Within hybrid DFT (HSE06), a Si dangling bond (backed by three Si, a centre of the Pb family) near the interface of SiO$_{2}$/Si(111) (depth in Si = 0.9 Å, relative to interface 2) (remark: one site in one model; this method failed its lab check) is found to have a vertical level above valence band of Si (charge 0 to -1) of 1.33 eV, a relaxation energy after the vertical transition (charge 0 to -1) of 0.39 eV, a vertical level above valence band of Si (charge -1 to 0) of 0.45 eV, a relaxation energy after the vertical transition (charge -1 to 0) of 0.50 eV and a mass-weighted displacement ΔQ between the charge states (0/-1) of 3.0 amu^½ Å.